Calculated properties

Within DFT-HSE06, RbZnScTe3 (Cmcm) (remark: with a line 67% as strong at 84 cm⁻¹) is found to have a frequency of the strongest Raman line in HSE06 of 132 cm⁻¹. Within DFT-HSE06, Ba5Bi3F (Pnma) (remark: with a line 92% as strong at 51 cm⁻¹) is found to have a frequency of the strongest Raman line in HSE06 of 59 cm⁻¹. CsSm2CuS4 (Cmcm) was studied in DFT-HSE06 (remark: with a line 74% as strong at 119 cm⁻¹), where its frequency of the strongest Raman line in HSE06 equals 249 cm⁻¹. Within DFT-HSE06, BaCu3Sn4O12 (Im-3) (remark: with a line 96% as strong at 508 cm⁻¹) is found to have a frequency of the strongest Raman line in HSE06 of 479 cm⁻¹. Mn2In2O7 (Fd-3m) was studied in DFT-HSE06 (remark: with a line 82% as strong at 525 cm⁻¹), where its frequency of the strongest Raman line in HSE06 equals 302 cm⁻¹. LiTiO(PO4) (Pnma) was studied in DFT-HSE06, where its frequency of the strongest Raman line in HSE06 equals 761 cm⁻¹, its scattering efficiency of the strongest Raman line above 50 cm⁻¹ in HSE06 equals 564.7 10⁻⁹ per cm and steradian, its scattering efficiency of all the Raman lines above 50 cm⁻¹, longitudinal ones aside, in HSE06 equals 1152.5 10⁻⁹ per cm and steradian, its share of the strongest Raman line in the spectrum's area, in HSE06 equals 49 % and its highest vibration at Γ, without the longitudinal shift, in HSE06 equals 1163 cm⁻¹. Within DFT-HSE06, Cs2SmF5 (Pnma) (remark: relaxed again to an a axis 6% longer than its try's, with a line 98% as strong at 143 cm⁻¹) is found to have a frequency of the strongest Raman line in HSE06 of 450 cm⁻¹.